DFT results

According to r2SCAN, Zn2SnO4 (P4122) with Al on 3.12% of the Zn sites (7.7×10²⁰ cm⁻³) (periodic array of neutral dopants, site beside 6 O, at the undoped r2SCAN lattice, no spin-orbit coupling) (remark: not checked against measurements) has an rms electron–defect scattering matrix element of the dopant multiplied by supercell volume Ω, for q = 0.63 Å⁻¹ at 1.11 eV from the conduction band edge of 22 eV Å³.

According to r2SCAN, I:CdS in the wurtzite (P6₃mc) structure at [I] = 5.5×10²⁰ cm⁻³, i.e. 2.78% of the S sites (periodic doping, neutral charge state, lattice vectors held at pristine r2SCAN+rVV10 values, SOC off) (remark: not checked against measurements) has an rms electron–defect scattering matrix element of the dopant multiplied by supercell volume Ω, for q = 0.47 Å⁻¹ at 0.85 eV from the conduction band edge of 32 eV Å³.

At the r2SCAN level, GaAs (F-43m) with Tl on 6.25% of the Ga sites (1.4×10²¹ cm⁻³) (periodic array of neutral dopants, at the undoped r2SCAN lattice, no spin-orbit coupling) (remark: not checked against measurements) shows an rms electron–defect scattering matrix element of the dopant multiplied by supercell volume Ω, for q = 1.11 Å⁻¹ at 0.41 eV from the conduction band edge of 21 eV Å³.

At the HSE06 on r2SCAN geometries level, rutile GeO2 (P42/mnm) with Si on 6.25% of the Ge sites (2.2×10²¹ cm⁻³) (periodic array of neutral dopants, at the undoped r2SCAN lattice, no spin-orbit coupling) (remark: not checked against measurements) shows an rms electron–defect scattering matrix element of the dopant multiplied by supercell volume Ω, for q = 0.90 Å⁻¹ at 1.89 eV from the conduction band edge of 38 eV Å³.